First-principles data

Q: What does DFT-PBEsol give for MnFeAl (I4mm)?
A: The c12 is 78.34 GPa, the c13 is 189.6 GPa, the c33 is 173.1 GPa, the c44 is 197.9 GPa, the max. atomic spin moment m_s is 0.282 μ_B and the VRH Poisson's ratio is 0.286.

Task: estimate the DFT (LDA) result for the (110) surface plane of RuCoGa2 (Fm-3m) (d_slab = 8.3 Å).
Answer: work function Φ 5.10 eV

Task: estimate the SevenNet-0 (machine-learned potential) result for a neutral vacancy on the Zn sublattice (next to 4 Se) in CdZn3Se2Te2 (Pmm2) (supercell size: 32 atoms, reference: pure elements).
Answer: E_form 2.08 eV

Task: estimate the hybrid DFT (HSE06) result for the (11-20) surface plane of InAl3N2As2 (P3m1) (d_slab = 9.1 Å).
Answer: EA 4.28 eV

Task: estimate the DFT (r2SCAN) result for the (100) surface plane of W2RuPt (I4/mmm) (d_slab = 5.8 Å).
Answer: work function Φ 4.67 eV

Q: What does hybrid DFT (HSE06) give for In substituting for Si in CaMoSiO5 (C2/c) (1 in 4)?
A: The substitution energy is 5.10 eV.

Task: estimate the DFT (r2SCAN) result for a Ru-on-Ta substitution in M-yttrium tantalate (C2/c) (1 out of 4) (remark: doubtful).
Answer: max. atomic spin moment m_s 1.627 μ_B

Q: What does DFT-PBEsol give for LaScCu4 (P6/mmm)?
A: The D(E) averaged from about 0.4 eV below to about 0.4 eV above E_F is 0.686 states/eV per atom.

Q: What does DFT-PBEsol give for Ru substituting for Si in cubic CaSiO3 perovskite (Pm-3m) (1 in 7)?
A: The net spin magnetisation per cell is 2 μ_B and the max. atomic spin moment m_s is 1.064 μ_B.

Q: What does DFT-PBEsol give for the (110) surface of TaNb4Mo5 (P4/mmm) (6.8 Å film)?
A: The D(E) averaged from about 0.2 eV below to about 0.2 eV above E_F is 1.184 states/eV per atom.

Q: What does r²SCAN+rVV10 give for a neutral Te vacancy (next to 6 Ge) in Sn2Ge2STe3 (R3m) (32-atom cell)?
A: The theoretical widest band gap in the vicinity of the Fermi level is 0.349 eV and the theoretical E_LUMO − E_HOMO is 0.349 eV.

Task: estimate the DFT (LDA) result for an Ag-on-Sr substitution in SrCa3O4 (Pm-3m) (1 out of 4).
Answer: theoretical widest band gap in the vicinity of the Fermi level 2.545 eV and theoretical E_LUMO − E_HOMO 0.000 eV

Q: What does DFT-PBEsol give for the neutral B interstitial in Ta2AlC MAX phase (P63/mmc) (32-atom supercell)?
A: The greatest distance moved by any host atom is 0.259 angstrom.

Task: estimate the DFT (r2SCAN) result for a neutral O vacancy in BaH4O2Br2 (C2/c) (36-atom cell).
Answer: theoretical widest band gap in the vicinity of the Fermi level 5.238 eV and theoretical E_LUMO − E_HOMO 5.238 eV

Q: What does DFT (r2SCAN) give for the (110) surface plane of ZrNbMn2 (P4/mmm) (d_slab = 6.5 Å)?
A: The magnetization M is 0.85 μB/atom.

Task: estimate the hybrid DFT (HSE06) result for neutral interstitial P in In6PAs3Sb2 (P-4m2) (24-atom supercell).
Answer: theoretical E_LUMO − E_HOMO 0.000 eV

Task: estimate the hybrid DFT (HSE06) result for an Au-on-Zr substitution (8-fold site) in Mn5Si3-type Zr5Si3 (P63/mcm) (1 out of 20).
Answer: substitution energy 1.97 eV

Task: estimate the DFT-PBEsol result for the (100) surface of Sn2GeSi2 (C2/m) (10.4 Å film, hydrogen-capped) (remark: doubtful: the gap is so narrow that the bands may be crossed or inverted).
Answer: theoretical direct gap E_g,dir 0.080 eV

Task: estimate the DFT (r2SCAN) result for the (0001) surface of Y2Pd6B (R-3m) (18.5 Å film).
Answer: γ_surf 1.36 J/m^2

Task: estimate the rMS-RPBEl result for a neutral vacancy on the Mo sublattice (site 3 of 3) in a sheet of NbMo3S8 (36-atom supercell).
Answer: D(E) averaged from about 0.4 eV below to about 0.4 eV above E_F 0.383 states/eV per atom

Task: estimate the SCAN+rVV10 result for the (100) surface plane of IST (Immm) (d_slab = 8.6 Å).
Answer: work function Φ 4.58 eV

Task: estimate the DFT-PBEsol result for SrAg4Zn (P-6m2).
Answer: cell volume per atom 20.4 A^3/atom

Task: estimate the rev-vdW-DF2 result for a thin (100)-oriented layer of Y2Au2Pb (approx. thickness 8 Å, Cd instead of the outermost Au).
Answer: D(E) averaged from about 0.2 eV below to about 0.2 eV above E_F 0.631 states/eV per atom

Task: estimate the HSE06+D3 result for a 2D sheet of In5GaTeSe5 (Cm) (2L).
Answer: cleavage energy E_cl 0.18 J/m^2